DFT results

compound, case, method, remark, core-level Co 2p3/2 binding-energy shift (relative to the substrate's own line) [eV]
clean Co(0001) surface, "surface Co atom (bonded to H and 9 Co; level with the adsorbate-free surface's top heavy atom; one of 2 alike) beside reacted SiHCl3 (split into Cl2Si (on Co), H (on Co) and Cl (on Co)), surface coverage 1.19 nm⁻²", RPBE ΔSCF on r2SCAN+rVV10 geometries, "its lab check passed, but had no case like this; other products may be lower; about the mean of a spin-split line", -0.15